Si(111) with a monolayer of Cl in on-top sites (one per top-layer Si), recoil ejection of Cl from the surface, Cl recoil at polar 50° from the outward normal, random open azimuth, Cl outermost with 1 Cl-Si bond to the surface, 1.15 nm² slab cell, 0 K | DFT (r2SCAN) (remark: Bader's method divides the host's own bonds unreliably) | average net atomic charge (Bader) per Si atom bonded to it before the recoil is applied: 0.76 e